Computed values

HSE gives Ti_W in freestanding 1L WS₂ (2H phase, biaxial strain ε = +2%) (remark: such values missed their lab check) a transition level above valence band (+1/0) of -0.24 eV, a transition level below conduction band (+1/0) of 2.11 eV, a transition level relative to the vacuum level (+1/0) of -6.26 eV, a transition level above valence band (0/-1) of 0.77 eV, a transition level below conduction band (0/-1) of 1.10 eV and a transition level relative to the vacuum level (0/-1) of -5.25 eV. r²SCAN with HSE06 band edges predicts that P_Al in luzonite-type Ga₀.₇₅Al₀.₂₅As (ordered phase of the alloy) (remark: a charge may not be stable) has a transition level above valence band (0/-1) of 1.65 eV and a transition level below conduction band (0/-1) of 0.02 eV. DD-RSH-CAM predicts that Te on S's site in zinc-blende ZnS in F-43m has a transition level above valence band (+1/0) of 0.40 eV and a transition level below conduction band (+1/0) of 3.69 eV. r²SCAN gives the S_O–Ga_Si pair in quartz (silicon dioxide) in P3₂21, #154 (global-minimum configuration found for each charge state) (remark: not checked against measurements) a transition level above valence band (+1/0) of 1.16 eV. DD-RSH-CAM gives Li on Ge's site in cristobalite-like GeSe2 in I-42d a transition level above valence band (+3/+1) of 0.52 eV and a transition level below conduction band (+3/+1) of 2.33 eV. HISS predicts that a vanadium substitutional on gallium in zinc blende gallium(III) antimonide (total spin moment of 2 μB in the 0 charge state and 3 μB in the -1 charge state) (remark: this method missed its lab check) has a transition level above valence band (0/-1) of 0.39 eV and a transition level below conduction band (0/-1) of 0.69 eV. r²SCAN predicts that a vanadium substitutional on boron in cubic boron monoarsenide in F-43m, #216 (global-minimum configuration found for each charge state) (remark: not checked against measurements) has a transition level above valence band (0/-1) of 1.30 eV, a pressure coefficient of the transition level's height above the valence band (0/-1) of -38 meV/GPa and a pressure coefficient of the transition level's depth below the conduction band (0/-1) of 31 meV/GPa. HSE06 on r²SCAN geometries gives an extra Au atom in hydrogenated amorphous silicon nitride (SiN:H) with 20% H (mean over cells' lowest sites) (remark: not checked against measurements; the glass is a bond-switching model; the guest binds to a flaw of the glass in some cells) a transition level above valence band (+3/+1) of 0.59 eV and a transition level above valence band (+1/-1) of 2.71 eV. HISS gives the V_N–Zn_Al pair in wurtzite aluminium nitride in P6₃mc, #186 (total spin moment of 0 μB in the 0 charge state and 1 μB in the -1 charge state) (remark: this method missed its lab check) a transition level above valence band (0/-1) of 5.47 eV and a transition level below conduction band (0/-1) of 1.14 eV. HISS predicts that Mg on Si's site next to Mg on Si's site in 4H-SiC in P63mc (on the hexagonal site of Si and the quasi-cubic site of Si, net spin 5 μB at charge +1 and 4 μB at charge 0, in a metastable form at charge 0) (remark: the spin is unsure; this method missed its lab check) has a transition level above valence band (+1/0) of 0.46 eV and a transition level below conduction band (+1/0) of 3.22 eV. HISS gives the V_N–Al_Ga pair in wurtzite gallium(III) nitride (total spin moment of 0 μB in the +3 charge state and 1 μB in the +2 charge state) (remark: one charge is never the lowest (negative U); the pair isn't bound at some charges; this method missed its lab check) a transition level above valence band (+3/+2) of 1.07 eV and a transition level below conduction band (+3/+2) of 2.99 eV. HSE predicts that Sn on Nb's site in ferroelectric LiNbO3 in R3c (remark: the host's gap is unsure; not checked against measurements) has a transition level above valence band (+1/-1) of 1.28 eV and a transition level below conduction band (+1/-1) of 3.85 eV. r²SCAN+rVV10+SOC predicts that Nb on Mo's site beside Cl on S's site in free-standing monolayer 2H-MoS₂ (remark: such values missed their lab check) has a transition level above valence band (0/-1) of 1.99 eV, a transition level below conduction band (0/-1) of -0.26 eV and a transition level relative to the vacuum level (0/-1) of -4.13 eV. DD-RSH-CAM predicts that As_C in B₄C (tetraboron carbide) in Cm, #8 (lattice site of multiplicity 2 and Wyckoff letter a, bonded to 6 B, bond lengths averaging 1.74 Å) (remark: a charge may not be stable; this method missed its lab check) has a transition level above valence band (-1/-3) of 3.99 eV and a transition level below conduction band (-1/-3) of 0.03 eV. r²SCAN predicts that Bi on Sn's site in rutile SnO2 in P42/mnm (net spin 0 μB at charge +1 and 1 μB at charge 0) (remark: this method missed its lab check) has a transition level above valence band (+1/0) of 1.49 eV and a transition level below conduction band (+1/0) of 0.29 eV. G0W0@r²SCAN + r²SCAN relaxation energies predicts that Pt_Al in ordered Ga₀.₂₅Al₀.₇₅P in P-43m, #215 (ordered phase of the alloy) (remark: spin-orbit coupling matters here, and is left out; less sure for a partly filled d or f shell; a charge may not be stable; a doubtful quasiparticle; not converged with the cell's size; not checked against measurements) has a transition level above valence band (+2/+1) of 0.29 eV. G0W0@r²SCAN + r²SCAN+rVV10 relaxation energies gives H on Se's site in MgZnSe2 in P-4m2 (an ordered alloy) (remark: the host's gap may be too narrow; not converged with the cell's size; not checked against measurements) a transition level above valence band (+1/-1) of 2.84 eV. G0W0@r²SCAN + r²SCAN relaxation energies gives interstitial Ni in Ga3AlP4 in P-43m (an ordered alloy) (remark: a lower state may be missing; less sure for a partly filled d or f shell; not converged with the cell's size; not checked against measurements) a transition level above valence band (+1/0) of 0.81 eV. r²SCAN predicts that oxygen interstitial defect in a-In-Zn-O, In/Zn = 5/1 (site in which it sits as a peroxide ion with charge 0, one O having neighbours Zn, Zn, In at 2.02, 2.04, 2.26 Å and the other In, In at 2.14, 2.15 Å) (remark: a learned potential made the glass; not checked against measurements, and a related check on crystals missed; one site in one model; includes a lasting rearrangement of the glass; in a larger cell the conduction band may take its electrons) has a transition level above valence band (0/-2) of 0.51 eV. r²SCAN with HSE06 band edges predicts that Pd_Ta in anosovite-type tritantalum pentanitride (Wyckoff 4c, CN = 6 (N), d_avg = 2.08 Å) (remark: a lower state may be missing; less sure for a partly filled d or f shell) has a transition level above valence band (-1/-2) of 1.40 eV, a transition level below conduction band (-1/-2) of 0.87 eV, a transition level above valence band (-2/-3) of 1.67 eV and a transition level below conduction band (-2/-3) of 0.60 eV. r²SCAN predicts that the V_O–Sc_Hf pair in monoclinic hafnium dioxide in P2₁/c, #14 (3-fold Hf-coordinated O site, mean distance 2.08 Å, total magnetic moment 0 μB for q = +1 and 1 μB for q = 0, metastable configuration for q = 0) (remark: this method missed its lab check) has a transition level above valence band (+1/0) of 3.27 eV and a transition level below conduction band (+1/0) of 1.31 eV. r²SCAN with HSE06 band edges gives K_Y in rhombohedral yttrium oxide fluoride (remark: the carriers may be the host's own; a charge may not be stable; the host's gap may be too narrow; the carriers probably lie mostly on the host's atoms) a transition level above valence band (+2/+1) of 0.62 eV and a transition level below conduction band (+2/+1) of 6.02 eV. r²SCAN with HSE06 band edges + a hydrogenic model with r²SCAN's band mass predicts that interstitial Cu in MgZn7Se8 in F-43m (an ordered alloy) (remark: a lower state may be missing; less sure for a partly filled d or f shell; the host's gap may be too narrow) has a transition level above valence band (+1/0) of 2.47 eV and a transition level below conduction band (+1/0) of 0.02 eV. DD-RSH-CAM gives C_Al in ordered Ga₀.₅Al₀.₅Sb in P-4m2, #115 (ordered phase of the alloy) (remark: spin-orbit coupling matters here, and is left out; this method missed its lab check) a transition level above valence band (+1/0) of 0.64 eV, a transition level below conduction band (+1/0) of 0.52 eV, a transition level above valence band (0/-1) of 0.95 eV and a transition level below conduction band (0/-1) of 0.21 eV. PBEsol on r²SCAN geometries gives an extra Ti atom in organosilicate glass (SiCOH), CH₂ bridge fraction 25% (energetically preferred site of each cell, arithmetic mean over cells) (remark: not checked against measurements; the glass is a bond-switching model) a transition level above valence band (+2/+1) of 1.27 eV and a transition level above valence band (+1/0) of 3.25 eV. HISS gives Ge on Si's site next to Te on Si's site in diamond cubic Si in Fd-3m (net spin 1 μB at charge +1 and 0 μB at charge 0) (remark: depends on the cell's size; this method missed its lab check) a transition level above valence band (+1/0) of 1.30 eV and a transition level below conduction band (+1/0) of 0.11 eV. r²SCAN+rVV10 on r²SCAN geometries gives interstitial Ir in low-density vitreous SiO₂ (energetically preferred site of each cell, arithmetic mean over cells) (remark: not checked against measurements; the glass is a bond-switching model) a transition level above valence band (+2/+1) of 1.02 eV, a transition level above valence band (+1/0) of 2.03 eV and a transition level above valence band (0/-1) of 4.47 eV. DD-RSH-CAM predicts that Ba on Al's site in InAl7N8 in Cm (an ordered alloy, on the 2a site with 4 N neighbours at a mean 1.91 Å) (remark: this method missed its lab check) has a transition level above valence band (0/-1) of 1.97 eV and a transition level below conduction band (0/-1) of 3.25 eV. HSE gives the Hᵢ–Zn_In pair in c-indium sesquioxide (6-fold O-coordinated In site, mean distance 2.19 Å, total magnetic moment 1 μB for q = +1 and 0 μB for q = 0, metastable configuration for q = 0) a transition level above valence band (+1/0) of 0.53 eV and a transition level below conduction band (+1/0) of 2.07 eV. HSE predicts that B_Te in ordered Mg₀.₇₅Cd₀.₂₅Te in P-43m, #215 (ordered phase of the alloy) (remark: spin-orbit coupling matters here, and is left out; the host's gap may be too narrow) has a transition level above valence band (-1/-2) of 2.28 eV and a transition level below conduction band (-1/-2) of 0.47 eV. r²SCAN gives B on Si's site next to C on Si's site in β-Si3N4 in P63/m (net spin 2 μB at charge +1 and 1 μB at charge 0, in a metastable form at charge +1) (remark: one charge would lose its carrier to a band; this method missed its lab check) a transition level above valence band (+1/0) of -0.12 eV and a transition level below conduction band (+1/0) of 5.11 eV. HISS predicts that the Hᵢ–Si_C pair in diamond (carbon) (total magnetic moment 1 μB for q = 0 and 0 μB for q = -1, metastable configuration at q = 0) (remark: the pair isn't bound at some charges; this method missed its lab check) has a transition level above valence band (0/-1) of 3.75 eV and a transition level below conduction band (0/-1) of 2.27 eV.